Calculated properties

Formula  Space group  Functional  Remark  Result  observed
KLaBi  I4/mmm  LAK  doubtful: it includes the strain energy of another functional's geometry  formation energy -0.63 eV/atom  -
NaLiMn₂F₇  Imm2  PBE+U  -  magnetic moment 0.82 μB/atom  -
LiRuN  P6₃mc  GGA-PBE  without LO-TO splitting  highest zone-center phonon 619 cm-1  -
MnFeNi₂  P4/mmm  GGA-PBEsol  not the ground state  density of states at the Fermi level 1.272 states/eV per atom; spin polarisation near the Fermi level 36.35 %; largest spin moment on one atom 2.303 μB  -
VSe  Cmcm  GGA-PBEsol  -  formation energy -0.60 eV/atom  -
LuCrO3  R-3c  GGA-PBE  -  density 8.494 g/cm³; mean distance to the nearest neighbour 2.006 Å; lattice constant a 5.425 Å; lattice constant c 12.65 Å; mean distance from the Lu site to its 3 nearest neighbours 2.151 Å  -
gamma-CuI  F4̄3m  GFN1-xTB (tight binding)  -  electron effective mass 0.16 m_e  electron mass = 0.33 m_e (from emission band temperature shift, exciton-electron collision emission)
ZnGeN₂  R3m  PET-OMAD-S+D3(BJ) (machine-learned potential)  -  elastic constant C44 68.70 GPa  -